Calculated properties

vdW-DF-C09 predicts that Al8Cu2Co (space group C2/m, monoclinic) (remark: doubtful: it includes the strain energy of another functional's geometry) has a formation energy from the elements of -0.15 eV per atom. SCAN+rVV10 gives iron substituting for silicon in HgCu2SiSe4 (space group Pmn21, orthorhombic) (1 out of 4) (remark: doubtful: it includes the strain energy of another functional's geometry) a ΔE_sub of 0.65 eV. HSE06 gives the (11-20) surface of CdIn4Sb4S (space group R3m) (9.1 Å film) a CBM depth below vacuum of 3.62 eV. PET-MAD-S 1.6 (machine-learned potential) gives a neutral indium-on-arsenic antisite (site 3 of 3) in Ga2In4As3Sb3 (space group P1, triclinic) (36-atom simulation cell, with respect to the elemental phases) a defect formation energy of 2.10 eV. HSE06 predicts that the BiK3O4 (010) surface (space group P-1, triclinic) (film thickness 12.3 Å) has a CBM depth below vacuum of 3.13 eV. TASK predicts that the (010) surface of Ca5MgS6 (space group C2/m) (17.7 Å film) has an E_vac − E_VBM of 4.41 eV. PBEsol gives the Cd4MgO5 (100) surface (space group I-4, tetragonal) (film thickness 15.7 Å) a specific surface energy of 1.48 J m⁻². rVV10 predicts that a neutral S vacancy (next to 3 Ta) in TaSn3S2Se6 (space group P3m1) (36-atom cell, from the pure elements) has a defect formation energy of 2.63 eV. BEEF-vdW predicts that a neutral N interstitial in Nb5B2As (space group Fmmm) (32-atom cell, from the pure elements) (remark: doubtful: it includes the strain energy of another functional's geometry) has a defect formation energy of 0.02 eV. HSE06 gives platinum substituting for chromium in cubic CrN (1 out of 16) (remark: not the ground state) a ΔE_sub of 4.23 eV. PBEsol+DMFT predicts that Zr4TiO5 (space group C2/m) has a theoretical E_gap of 0.00 eV. LDA gives indium substituting for bismuth (next to 2 S and 4 Te) in Bi2Sb4STe8 (space group P1, triclinic) (1 out of 4) a theoretical max. energy gap near E_F of 0.292 eV and a theoretical HOMO-LUMO energy gap ΔE_HL of 0.292 eV.